* Zn4Fe11O20 in I41/a: r2SCAN+U maximum local magnetic moment 4.02 Bohr magnetons, magnetisation μ$_{0M}$ 0.00 T, energy gain of the FM state over the most stable alternative spin configuration -32 meV per magnetic atom
* Nb$_{12}$Mn$_3$Fe in Fm$\bar{3}$, No. 202, element: Fe: r2SCAN, calibrated isomeric shift of the ⁵⁷Fe Mössbauer line -0.17 mm/s
* Ba$_{12}$Fe$_{14}$O$_{33}$ in I$\bar{4}$, No. 82: r2SCAN+U maximum local magnetic moment 3.71 Bohr magnetons, magnetisation μ$_{0M}$ 0.10 T, energy gain of the FM state over the most stable alternative spin configuration -249 meV per magnetic atom
* ScPtGe2As5 in P4/nmm: r2SCAN+rVV10 magnetic moment 0.00 μ_B/atom
* NiTiMoO$_6$ in C2/c, No. 15: r2SCAN+U enthalpy of formation -2.20 eV/atom
* SnSi$_6$ in C2/m, No. 12: DFT (r2SCAN) mass per unit volume 3.07 g/cm^3, formation energy ΔE$_{cp}$ relative to the most competing phases 42 meV/atom, atomisation energy per atom 4.42 eV/atom, DOS(E$_F$) 0.03 per eV per atom
* MoFePt$_2$ in I4/mmm, No. 139: DFT (r2SCAN) magnetic moment 0.50 μ_B/atom
* NH$_4$CrCl$_3$ in Cc, No. 9: HSE06+D3 magnetic moment 0.00 μ_B/atom
* Mn$_2$CN in P$\bar{4}$m2, No. 115: DFT (r2SCAN) magnetic moment 0.00 μ_B/atom
* TiSbCO5 in P21/c: r2SCAN+U+rVV10 volume per atom 12.2 Å3/atom
* Sr$_2$NiGa$_5$Si in Cmcm, No. 63: DFT (r2SCAN) volume per atom 20.1 Å3/atom
* Al$_2$TiS$_4$ in P3m1, No. 156: r2SCAN+rVV10 enthalpy of formation -1.32 eV/atom